DFT results

We ran DFT (r2SCAN) on the La-Ni-Rh compound LaNi$_{2}$Rh$_{3}$ (space group P6/mmm) and found that its formation energy is -0.36 eV per atom.